Computed values

amorphous HfO₂ film on amorphous SiO₂, O vacancy with added F (charge +1; 1.2 Å into the amorphous HfO2 from the interface; nearest its centre are F at 0.0 Å, Hf at 2.1 Å and Hf at 2.2 Å) in a stack
functional: PBEsol on HSE06 geometries
remark: atoms' shifts narrowly missed their lab check; one small model of the interface; includes a wider rearrangement of the stack
defect-induced initial-state ΔE_B(Hf 4f) for one atom at a distance of 2.1 Å from the defect center: 0.02 eV
defect-induced initial-state ΔE_B(Hf 4f) for one atom at a distance of 2.2 Å from the defect center: 0.42 eV
defect-induced O 1s core-level binding energy shift (initial-state approximation, single atom at 2.7 Å from the defect centre, lower-valued of 2 groups there): 0.05 eV
initial-state O 1s core-electron binding energy shift (ΔCEBE) induced by the defect on one atom lying 2.7 Å from its centre, the higher in value of 2 classes at that radius: 0.35 eV
defect-induced initial-state ΔE_B(O 1s) for one atom at a distance of 2.8 Å from the defect center: -0.23 eV
defect-induced initial-state ΔE_B(Hf 4f) for one atom at a distance of 2.9 Å from the defect center: -0.01 eV

reaction Al(C2H5)(dmap)* → Al(dmap)* + C2H5* on Al/Cu-terminated η2-CuAl(001) (axes b < c < a), dmap: 1-dimethylamino-2-propoxide
functional: harmonic transition-state theory on rev-vdW-DF2
remark: this method missed its lab check on barriers
log10 of the forward rate constant in s⁻¹ at 200 °C: 4.2
log10 of the forward rate constant in s⁻¹ at 300 °C: 5.6
log10 of the forward rate constant in s⁻¹ at 400 °C: 6.7
log10 of the reverse rate constant in s⁻¹ at 300 °C, per site at unit coverages: 4.1

Ir(C2H4)2(acac) adsorbed on Ir(111) precovered with 23.0 B per nm², 1.61 nm² cell, acac: acetylacetonate
functional: rev-vdW-DF2
remark: this method missed its lab check on clean surfaces; the layer has a lower arrangement that the search missed; the search may have missed a lower arrangement of the layer
ΔE_ads (negative for stable adsorption): -2.72 eV

amorphous HfO2 with 6.7 F per nm², surface Hf atom (bonded to 5 O and F, and to C of the adsorbate; 3.4 Å below the adsorbate-free surface's top heavy atom) beside intact adsorbed Ru(EtCp)2, coverage 0.84 per nm²
functional: HSE06 ΔSCF on r²SCAN+rVV10 geometries
remark: its lab check passed, but had no case like this; one small patch, and a learned potential made the glass; the surface is metastable, as it has a lower form; less sure, as electrons probably drifted into a level that the hole pulls down; less sure for a transition metal in a compound
hafnium 4f7/2 core-electron binding energy shift (ΔCEBE) from the same level in the substrate: 0.63 eV

bare Rh(111), ordered monolayer of the phosphonic acid C12H11O3P (R-PO(OH)2 → RPO3H* + ½ H2, R = biphenyl-4-yl)
functional: BEEF-vdW on rev-vdW-DF2 geometries
remark: not checked against measurements; a small difference, which magnifies errors
reaction energy per additional molecule as coverage goes from 3.22 to 4.02 nm⁻² (negative if favourable): -1.8 eV
reaction energy per additional molecule as coverage goes from 4.02 to 4.60 nm⁻² (negative if favourable): 1.9 eV

vapor-phase ligand metathesis of Ga(CH₃)₃ with BBr₃ giving Ga(CH₃)₂Br and BBr₂CH₃
functional: r²SCAN-D4//ωB97X-D3(BJ)
remark: not checked against measurements
molar reaction enthalpy Δ_rH at T = 298 K: -113.2 kJ mol⁻¹

glassy HfAl₂O₅, reaction Hf-O + HCl → Hf-Cl + H-O of one molecule with one Hf-O bond, mean over 3 typical bonds
functional: r²SCAN+rVV10
remark: this method missed its lab check on reaction energies; a learned potential made the glass; the search is unsure in glasses with a metal; many such bonds gave no path; at some sites the attacked bond doesn't fully break
energy change on reaction, starting from the free gas and the gas-free glass (negative when favoured): 1.62 eV

Mo₃Al [Pm3̄n], vacancy-mediated rhenium diffusion, on Mo's site, paired with a vacancy of Mo, rich limits set by the pure elements or spontaneous vacancies, ignoring other compounds
functional: DFT-r2SCAN
remark: this method missed its lab check; an upper bound; diffusion in real samples may be far faster
diffusion activation energy at the equilibrium vacancy concentration under Mo-rich conditions: 6.77 eV
diffusion activation energy at the equilibrium vacancy concentration under Al-rich conditions: 6.43 eV

zinc-blende CdTe [F-43m], Na on Cd's site next to a vacancy of Cd, charge -1, atom: Cd with 3 Te at 2.76 to 2.78 Å, 5.1 Å from the defect
functional: HSE06 ΔSCF on r²SCAN geometries
remark: such values missed their lab check, which had only other elements
Cd 3d core-level shift relative to the perfect crystal: 0.39 eV

gallium zinc oxide (amorphous, 1 Ga per 2 Zn), O atom (bonded to 4 Zn; 3.21 Å from the defect) at an O vacancy holding two H (charge +2; as one H on metal and a hydroxyl; the missing O was bonded to 1 Ga and 3 Zn; nearest metals Zn at 1.7 Å, Zn at 2.0 Å, Zn at 2.9 Å, Ga at 3.0 Å and Zn at 3.1 Å)
functional: DFT-r2SCAN
remark: not checked against measurements; a learned potential made the glass; includes a lasting rearrangement of the glass; without the cell's charged background, about 0.2 eV higher per unit of positive charge; with the core hole its sign may differ
initial-state chemical shift of the O 1s binding energy from its mean in the defect-free film: -0.24 eV
ΔE_B(O 1s, initial state) with respect to the same site in the defect-free cell: -0.11 eV

β-trisilicon tetranitride, P_Si-Ge_Si associate, net spin 0 μB at charge +1 and 1 μB at charge 0
functional: HISS + one-dimensional multiphonon theory with HSE06 coupling
remark: one charge is never the lowest (negative U); the carrier changes its orbital on the way; from an extrapolated curve; near or past the s-wave limit, so it only shows fast capture; such values missed their lab check badly, and real capture can be far faster
σ_n (direct multiphonon, 300 K, q = +1): 1.9e-12 cm²

3C-SiC [F-43m], Cu on Si's site, 3C polytype, charge +1, spin 1, about C3v symmetry, nucleus: C with 4 Si at 1.89 Å, 4.73 Å from the atom with the most spin, mean of 3 alike
functional: r²SCAN on HSE06 geometries
remark: in a test radical the isotropic part was over 25% off the all-electron value
¹³C isotropic hyperfine parameter a_iso: 4.10 MHz
dipolar ¹³C hyperfine coupling constant T (A∥ = a_iso + 2T): 1.57 MHz